DFT results

When monoclinic La<sub>4</sub>B<sub>2</sub>N<sub>5</sub> (C2/m) (-0.8% [100] uniaxial strain) is calculated with DFT (PBEsol), the distance from lanthanum to the furthest atom in its first coordination sphere is 2.968 angstrom and the mean strain normal to the load axis is 0.223 %.

When cubic TiZrBa<sub>2</sub>O<sub>6</sub> (Fm-3m) (+1.5% [110] uniaxial strain) is calculated with DFT (PBEsol) (remark: without LO-TO splitting), the highest phonon wavenumber at q = 0 (without LO–TO splitting) is 770 cm⁻¹.